r2SCAN run on BaIr2Sn2 (space group Fddd), (010) surface, 8.6 Å film finished: average nearest-neighbor distance = 2.756 Å, film thickness (nucleus to nucleus) = 7.182 Å, minimum interatomic distance = 2.556 Å
r2SCAN run on Y2Ni6B (space group Fm-3m), (111) surface, 13.4 Å film finished: average nearest-neighbor distance = 2.162 Å, film thickness (nucleus to nucleus) = 11.75 Å, minimum interatomic distance = 1.970 Å
HSE06 run on BeZn2STe2 (space group P63mc), (10-10) surface, 6.9 Å film finished: average nearest-neighbor distance = 2.330 Å, film thickness (nucleus to nucleus) = 5.377 Å, minimum interatomic distance = 1.958 Å
r2SCAN+rVV10 run on MnRhCl₆ (space group C2), 2D slab, 1-layer-thick film finished: average nearest-neighbor distance = 2.322 Å, out-of-plane distance between the outermost atoms = 2.822 Å, a-axis length = 6.052 Å, b-axis length = 10.24 Å
r2SCAN run on IrSb₂ (space group P2₁/c), (001) slab, 12.2 Å slab finished: average nearest-neighbor distance = 2.582 Å, film thickness (nucleus to nucleus) = 10.22 Å, minimum interatomic distance = 2.520 Å
PBEsol run on Mn₂RuSn (space group F-43m), (110) slab, 6.4 Å slab finished: average nearest-neighbor distance = 2.550 Å, film thickness (nucleus to nucleus) = 5.181 Å, minimum interatomic distance = 2.435 Å
HSE06 run on MgGaAs (space group C2), (100) surface, 3.7 Å film finished: average nearest-neighbor distance = 2.448 Å, film thickness (nucleus to nucleus) = 2.709 Å, minimum interatomic distance = 2.394 Å
PBEsol run on Fe5Co2 (space group R-3m), (0001) surface, 11.3 Å film finished: average nearest-neighbor distance = 2.351 Å, film thickness (nucleus to nucleus) = 10.25 Å, minimum interatomic distance = 2.304 Å